compound & symmetry & case & functional & calculated band-gap energy [eV] \\
\hline
ordered Sn$_{0.25}$Ge$_{0.5}$Si$_{0.25}$O$_{2}$ & Cmm2, orthorhombic & +2% biaxial strain in the (001) plane & DFT-PBE & 1.2 \\
LaLi$_{2}$InO$_{4}$ & C2/m, monoclinic & at 10 GPa & HSE06@PBE & 4.0 \\
AlB$_{3}$N$_{4}$ & P-6m2, hexagonal & at 2 GPa & PBE0 & 5.6 \\
L11 NiCu & R-3m & at 2 GPa & DFT (LDA) & 0.0 \\